We ran r²SCAN+D3(BJ) on SnPt2Se6 (#164) and found that its cell volume per atom is 22.8 A^3/atom.
We ran DFT-PBEsol on CrSnO3 (#146) (remark: not the ground state) and found that its DOS near E_F (about ±0.2 eV) is 0.471 states/eV per atom and its largest single-site spin moment (m_max) is 2.339 Bohr magnetons.